Simulation summary

According to PBEsol, Cu2InMnSe4 (space group I-42m) has a density of states within about 0.4 eV of the Fermi level of 0.322 states/eV per atom, a spin polarisation near the Fermi level of 75.47 % and a largest spin moment on one atom of 3.793 μB.

According to vdW-DF2, a slab cut parallel to the (110) plane of Nb2IrPd (with a thickness of about 8 Å) has a density of states within about 0.2 eV of the Fermi level of 0.926 states/eV per atom.

According to HISS, the (100) surface of LaCu2GaGe (space group P4/nmm) (6.3 Å film) has a work function of 3.68 eV.

According to r2SCAN, Rb2KCu3P2 (space group No. 166) has a hole mass (harmonic mean over directions) of 1.163 m_e, a shear modulus (Hill average) of 8.90 GPa, a Young's modulus (Hill average) of 24.10 GPa, an elastic constant C11 of 42.66 GPa, an elastic constant C12 of 13.57 GPa and an elastic constant C13 of 21.79 GPa.

At the r2SCAN+SOC level, a neutral Y vacancy (next to 1 P, 2 Pt and 3 Se) in Y8Pt3PSe4 (space group R-3m) (32-atom cell) shows a density of states within about 0.4 eV of the Fermi level of 0.515 states/eV per atom.

At the vdW-DF2 level, Tl2ReBr6 (space group C2/m) (remark: not the ground state; doubtful: it includes the strain energy of another functional's geometry) shows a formation energy of -0.82 eV/atom.

At the PBEsol level, neutral antisite Pt on the Si sublattice (5-fold site) in BaPtSi3 (space group No. 107) (calculated in a cell of 25 atoms) shows a density of states within about 0.4 eV of the Fermi level of 0.322 states/eV per atom.

At the r2SCAN level, W substituting for V in tetragonal LaVO4 (space group I41/amd) (1 in 6) shows a lattice constant a of 7.487 Å, a lattice constant c of 6.598 Å, a mean distance from the doped site to its 4 nearest neighbours of 1.776 Å and a change in volume per atom of 1.371 %.

According to r2SCAN, ZnMn2SnO6 (space group No. 146) has a largest spin moment on one atom of 4.075 μB.

According to WC, Cs2NaAs (space group No. 194) (remark: doubtful: it includes the strain energy of another functional's geometry) has a formation energy of -0.35 eV/atom.

According to r2SCAN, an Al-for-In substitution (10-fold site) in Ba4SrIn6 (space group No. 187) (sublattice concentration 1/18) has a density of states within about 0.4 eV of the Fermi level of 0.648 states/eV per atom.

According to HSE06, the (10-10) surface of CaLa2ZrO6 (space group R-3) (3.4 Å film) has a mean distance to the nearest neighbour of 2.074 Å, a distance between the film's outermost nuclei of 2.835 Å and a shortest distance between two atoms of 1.941 Å.